Q: What does DFT (LDA) give for WS2 with 4 layers in the bottom-to-top sequence AbA, CaC, AcA, CbC (atomic planes listed from the bottom, A/B/C for anions and a/b/c for cations) (remark: not checked against measurements)?
A: The E_VBM − E_vac (top side) is -5.372 eV and the conduction band edge Ec relative to the vacuum level on the upper side is -4.376 eV.

Task: estimate the DFT (LDA) result for a parallel bilayer of MoS2 in AbA BcB stacking (under a vertical pressure of 0.5 GPa, sites lettered from the bottom, anions in capitals) (remark: not checked against measurements).
Answer: E_VBM − E_vac (top side) -5.601 eV and conduction band edge Ec relative to the vacuum level on the upper side -4.490 eV

Task: estimate the rev-vdW-DF2 with spin-orbit coupling result for an antiparallel bilayer of SnS2 in AbC AcB stacking (under a vertical pressure of 1 GPa, sites lettered from the bottom, anions in capitals) (remark: not checked against measurements).
Answer: VBM relative to the vacuum level above (at 0.45 of the way from Γ to K) -6.860 eV, projected weight of the highest-energy valence band state on layer 1 from the bottom 50 %, projected weight of the highest-energy valence band state on layer 2 from the bottom 50 %, conduction band minimum at M relative to the top vacuum level -5.533 eV, proportion of the conduction-band-edge state localised in layer 1 from the bottom 33 % and proportion of the conduction-band-edge state localised in layer 2 from the bottom 67 %

Q: What does r2SCAN+rVV10 give for a bilayer of PtSSe (S-Pt-Se from the bottom) on H-MoTe2 in AbA CaB stacking (stacking listed bottom to top, anions in uppercase, layers strained to a common in-plane lattice constant) (remark: not checked against measurements)?
A: The VB edge position at K relative to E_vac on the upper side is -4.672 eV, the projected weight of the highest-energy valence band state on layer 1 from the bottom is 97 %, the projected weight of the highest-energy valence band state on layer 2 from the bottom is 3 %, the E_CBM(0.73 Γ→K) − E_vac (top side) is -4.206 eV, the proportion of the conduction-band-edge state localised in layer 1 from the bottom is 4 % and the proportion of the conduction-band-edge state localised in layer 2 from the bottom is 96 %.